Computed values

1. p(2×1)-O/W(110) (0.5 ML, threefold hollow), surface W atom (bonded to O and 10 W, and to C of the adsorbate; 1.1 Å below the adsorbate-free surface's top heavy atom) beside the adsorbed product of the step ZnEt2 → ZnEt* + Et*, adsorbate coverage of 0.88 per nm²: r2SCAN+rVV10 (remark: the product may have lower forms) length of the W–O bond 2.08 Å, min. W-W bond distance 2.61 Å, longest W–W bond 3.26 Å, tungsten–carbon bond distance to the adsorbate 2.26 Å